With r²SCAN+rVV10, we obtain for WF6 adsorbed on Pt(111)-(2×2)-O with 0.25 ML O in fcc hollows (undissociated, 0.94 molecules/nm²) a net Bader charge on the adsorbate of -0.06 e and a work function change on adsorption of -0.07 eV. Calculations on a Zn atom (neighbours O at 1.87, 1.90 and 1.96 Å; nearest metal In at 2.80 Å; 2.21 Å from the defect) at an O vacancy with one H 3.1 Å away (charge 0; as H on metal; the missing O was bonded to 2 Ga and 1 Zn; the metals nearest to the vacant site are In at 1.9 Å, Zn at 2.2 Å, Ga at 2.7 Å, In at 3.0 Å and Ga at 3.1 Å) in amorphous 1:1:2 indium-gallium-zinc oxide with LAK on r²SCAN geometries (remark: a learned potential made the glass; it may ionize in a larger cell; this form is never the stable one in HSE06) yield a net s spin on the atom (in its PAW sphere) of 0.011 electrons, a net p spin on the atom (in its PAW sphere) of 0.017 electrons and a net d spin on the atom (in its PAW sphere) of 0.013 electrons. Calculations on the etch step H2O2(g) → H2O (near the surface, with no covalent bond to it) + O (on the site's own Si and its neighbour H), with the surface's Si-H (the named bond) parted (the first reaction of H2O2 near the Si-H end group's bond of (*Si)(*SiH)2SiH) on (110) surface of silicon with every outermost atom terminated by a single hydrogen atom (1.25 nm² supercell) with HSE06-D3(BJ)//r²SCAN+rVV10 with a ωB97M-V cluster correction (remark: not checked against measurements) yield an adsorption energy before reaction (negative if bound) of -0.17 eV and a reaction energy (from the separated reactants to the product) of -4.48 eV. Calculations on a C–vacancy defect pair (C(i)–V(Ti)) in Si2 Ti1 (space group Cmcm) (in a hole beside the vacant site) with DFT-PBEsol (remark: not checked against measurements) yield a formation energy relative to that of another arrangement of the same pair of -0.08 eV, a formation energy relative to that of C's most stable site (extreme Ti-rich limit, where a native defect costs no energy) of 3.02 eV, a formation energy relative to that of C's most stable site (extreme Si-rich limit, where a native defect costs no energy) of 0.00 eV and a formation energy relative to that of C's most stable site (chemical potentials midway between their two extremes) of 1.13 eV. With harmonic transition-state theory on RPBE//rev-vdW-DF2, we obtain for the reaction Rh(EtCp)(chd)* → Rh(cyclo[CH2CHCHCHCHCH])(EtCp)* + H* on Rh(100) (chd: 1,3-cyclohexadiene) (remark: a lower path, on which other bonds change too, may exist) a log10 of the reaction probability per collision from the gas (300 °C) of -13.1. Calculations on the reaction H2O(g) → O(surface) + H2(g) on diamond(100)-(2×1), with one H on each dimer atom, after adsorbing 2.0 O per nm² (surface unit cell of 1.01 nm²) with rev-vdW-DF2//r²SCAN+rVV10 (remark: r2SCAN+rVV10 missed its lab check on metals; a rebuilt layer, which a real surface needn't reach) yield a mean reaction energy (from zero up to this coverage) of 0.68 eV. With r²SCAN+rVV10//rev-vdW-DF2, we obtain for Al(CH3)3I* → Al(CH3)2I* + CH3* on Mo(111) (remark: the same calculation in rev-vdW-DF2 missed its lab check; only an estimate, as no saddle converged; further bonds break past the saddle; the top lies below the separated reactants or products) an activation barrier from the adsorbed reactant of -0.04 eV. Calculations on a Hf–O defect pair (Hf(Al)–O(i)) in corundum (Al2O3) (charge 0, spin 1/2, about C1 symmetry, nucleus: O with 3 Al at 1.84 to 1.98 Å and 1 O at 1.88 Å, with the most spin) with r²SCAN on HSE06 geometries (remark: this charge is never the stable one; in a test radical the isotropic part was over 25% off the all-electron value) yield an isotropic ¹⁷O hyperfine coupling a of -88.1 MHz and an axial ¹⁷O hyperfine coupling b (A∥ = a + 2b) of -89.6 MHz.